DD-PBE0 on HSE06 geometries run on monoclinic ZrO2, S replacing O, charge -1, spin 1/2, on the O site with 3 Zr at a mean 2.09 Å, about C1 symmetry, nucleus: O with 4 Zr at 2.15 to 2.28 Å, 2.15 Å from the atom with the most spin finished: isotropic ¹⁷O HFCC = 1.62 MHz, ¹⁷O dipolar hyperfine coupling T (A∥ = a_iso + 2T) = -5.81 MHz, ¹⁷O CQ = -0.36 MHz, local spin population from Voronoi analysis = 0.066 electrons
r2SCAN+rVV10 run on WF6 adsorbed on α-quartz SiO2(10-10) with 7.6 vicinal silanols per nm², coverage 0.76 per nm², intact finished: E_def(surface) = 0.01 eV, molecular deformation energy on adsorption = 0.00 eV, interaction term of the adsorption energy, with adsorbate and surface in their deformed geometries = -0.39 eV, nonlocal dispersion contribution to the adsorption energy = -0.23 eV
RPBE//rev-vdW-DF2 run on Ir(211) precovered with 7.7 CO/nm² and bearing adsorbed Ir(C2H4)2(acac), 1.82 nm² cell, acac: acetylacetonate (remark: the same calculation in rev-vdW-DF2 missed its lab check on clean surfaces) finished: binding energy to the surface (negative if bound) = 2.95 eV
r2SCAN ΔSCF on r2SCAN+rVV10 geometries run on α-Al2O3 with a hydroxylated (1-102) facet carrying terminal OH at 4.1 nm⁻² and bridged OH at 4.1 nm⁻², Al atom (in C2H6Al; bonded to 2 C, and to 2 O of the surface) of reacted AlMe3 (split into C2H6Al (on Al and O) and CH3 (on Al)), 0.82 nm⁻² coverage (remark: its lab check passed, but had no case like this; other products may be lower) finished: Al 2p3/2 BE shift from the substrate signal = 0.11 eV, initial-state Al 2p3/2 chemical shift referenced to the substrate signal = -0.02 eV, Al 2p3/2 final-state shift vs. the substrate line = 0.13 eV